Calculated properties

Q: What does PET-OMat-S (machine-learned potential) give for orthorhombic Co3Zr2Si4 in Cmce?
A: The E_f is -0.81 eV per atom.

Q: What does r²SCAN+rVV10 give for SrNi2F6 in P-31m (remark: doubtful: it includes the strain energy of another functional's geometry)?
A: The E_f is -2.92 eV per atom.

Q: What does rVV10 give for a free-standing 2D crystal of trigonal YHBrI in P-3m1 (1L nanosheet)?
A: The E_f is -1.55 eV per atom.

Q: What does mBEEF give for monoclinic Ta2PtSe6 in C2/m (remark: doubtful: it includes the strain energy of another functional's geometry)?
A: The E_f is -0.63 eV per atom.

Q: What does r²SCAN+D4 give for monoclinic Lu4SO7 in Cm?
A: The E_f is -2.89 eV per atom.

Q: What does DFT-PBEsol give for Hf4O3N2 in C2/m?
A: The E_f is -2.51 eV per atom.

Task: estimate the LAK result for hexagonal Hf3Zr3Ge2P in P-62m (remark: doubtful: it includes the strain energy of another functional's geometry).
Answer: E_f -0.86 eV per atom

Task: estimate the PET-MAD-S 1.6 (machine-learned potential) result for monoclinic GaZr3HfSi in C2.
Answer: E_f -0.67 eV per atom